Simulation summary

P in place of Si at the interface of Ti(0001) on 4H-SiC(0001), 0.76×10¹⁴ per cm² by r2SCAN meta-GGA (remark: an idealized interface; this method failed its lab check on Si and Ge) -> n-SBH shift relative to the undoped interface -0.09 eV